DFT results

PET-OMAD-S+D3(BJ) (machine-learned potential) run on carbon disulphide [P4₂/mnm] (remark: doubtful: it relaxed to a cell whose proportions differ from the given one's by over 8%) finished: frequency of the lowest Γ-point optical mode (negative values denote imaginary frequencies) = 47.66 cm⁻¹
HSE06+D3(BJ) run on TaCl3Br [C2/m] finished: frequency of the lowest Γ-point optical mode (negative values denote imaginary frequencies) = 34.35 cm⁻¹
PBEsol run on Sc2CrCo3 [R-3m] finished: frequency of the lowest Γ-point optical mode (negative values denote imaginary frequencies) = 152.6 cm⁻¹
LDA run on B₂NSb, two-dimensional (2D) nanosheet finished: frequency of the lowest Γ-point optical mode (negative values denote imaginary frequencies) = 120.3 cm⁻¹
LDA run on COS [R3m], at 3 GPa finished: frequency of the lowest Γ-point optical mode (negative values denote imaginary frequencies) = 162.7 cm⁻¹
PET-MAD-S 1.6 (machine-learned potential) run on MgAgAlTe₃ [Cm] finished: frequency of the lowest Γ-point optical mode (negative values denote imaginary frequencies) = 38.14 cm⁻¹
PBEsol run on Y5SiS4 [I4/m] finished: frequency of the lowest Γ-point optical mode (negative values denote imaginary frequencies) = 111.4 cm⁻¹
PBEsol run on Ag₂CuIn₂ [I4/mmm] finished: frequency of the lowest Γ-point optical mode (negative values denote imaginary frequencies) = 44.48 cm⁻¹
HSE06 run on LaCoAs [I41md] (remark: doubtful: a missing or small moment may come from starting with too little spin, or none) finished: frequency of the lowest Γ-point optical mode (negative values denote imaginary frequencies) = 71.48 cm⁻¹
SevenNet-l3i5 (machine-learned potential) run on AgCo5Al6 [Cmmm] finished: frequency of the lowest Γ-point optical mode (negative values denote imaginary frequencies) = 90.79 cm⁻¹
PET-OMat-S (machine-learned potential) run on InGa₂Se₄ [P-42m] finished: frequency of the lowest Γ-point optical mode (negative values denote imaginary frequencies) = 35.25 cm⁻¹
MACE-MPA-0 (machine-learned potential) run on Ta₁₁Mo [Cmmm] finished: frequency of the lowest Γ-point optical mode (negative values denote imaginary frequencies) = 74.80 cm⁻¹
PBEsol run on ordered Ba₀.₅Sr₀.₅ZrO₃ [Pmm2], with the lattice vectors of BaSrTi₂O₆ finished: frequency of the lowest Γ-point optical mode (negative values denote imaginary frequencies) = -40.56 cm⁻¹, relative permittivity εr (electronic contribution, averaged over directions) = 4.844, static refractive index n(0) averaged over directions = 2.201
HSE06 run on La₂MgN₃ [Immm] finished: frequency of the lowest Γ-point optical mode (negative values denote imaginary frequencies) = -397.0 cm⁻¹
r2SCAN+rVV10 run on C10H22MnN4O16P4 [P-1], at 7.5 GPa finished: frequency of the lowest Γ-point optical mode (negative values denote imaginary frequencies) = 56.55 cm⁻¹
PBEsol run on MgTiPd₄ [Cmmm] finished: frequency of the lowest Γ-point optical mode (negative values denote imaginary frequencies) = 34.97 cm⁻¹